Simulation summary

crystal & system & method & remark & quadrupole coupling C_Q of ¹⁷O [MHz] & field-gradient asymmetry η \\
\hline
amorphous phase of InGaZnO4 (3 K/ps quench) & O atom (neighbours Zn at 1.92 Å (which has 4 O), In at 2.07 Å (4 O), In at 2.12 Å (6 O), Zn at 2.16 Å (3 O); 2.67 Å from the defect) at an O vacancy with one H 2.2 Å away (charge -1; as H on metal; the missing O was bonded to 1 In, 1 Ga and 2 Zn; the metals nearest to the vacant site are Ga at 1.7 Å, Zn at 1.8 Å, Zn at 2.3 Å, In at 2.4 Å and Zn at 2.9 Å) & r2SCAN meta-GGA & such values missed their lab check; a learned potential made the glass; metals trap two of the electrons, and in HSE06 such forms are almost never as stable as charge +1 & -2.78 & 0.65 \\
amorphous GaZnO_x (Ga/Zn = 1/1) & O atom (neighbours Ga at 1.90 Å (which has 4 O), Zn at 1.99 Å (4 O), Zn at 2.15 Å (5 O), Zn at 2.21 Å (4 O); 2.55 Å from the defect) at an O vacancy (charge 0; the missing O was bonded to 2 Ga and 1 Zn; nearest metals Zn at 1.5 Å, Ga at 1.6 Å, Ga at 2.5 Å, Zn at 3.0 Å and Ga at 3.3 Å) & HSE06 on r²SCAN geometries & such values missed their lab check; a learned potential made the glass & -4.88 & 0.50 \\